Computed values

r2SCAN meta-GGA gives Fe2RhCu in Cmmm an imaginary part of the interband dielectric function at 3 eV of 15 and an imaginary part of the interband dielectric function at 5 eV of 7.0.